Calculated properties

When the Ca_In defect in bixbyite In2O3 (charge 0, spin 1/2, on the In site with 6 O at a mean 2.18 Å, about C1 symmetry, nucleus: In with 6 O at 2.12 to 2.24 Å, 2.23 Å from the atom with the most spin) is calculated with DD-PBE0 on HSE06 geometries (remark: a lower, rearranged state exists; the isotropic part lacks core polarization), the ¹¹⁵In isotropic hyperfine constant is -68.7 MHz and the ¹¹⁵In dipolar hyperfine coupling T (A∥ = A_iso + 2T) is -2.81 MHz.
We ran DD-PBE0 on HSE06 geometries on the V_Zn defect in GaInO4Zn (P2/m) (Ga and Zn ordered in rows, charge -1, spin 1/2, about Cs symmetry, nucleus: In with 6 O at 2.13 to 2.21 Å, 2.2 Å from the atom with the most spin) (remark: this charge is never the stable one; the isotropic part lacks core polarization) and found that its ¹¹⁵In isotropic hyperfine constant is -135 MHz and its ¹¹⁵In dipolar hyperfine coupling T (A∥ = A_iso + 2T) is -0.73 MHz.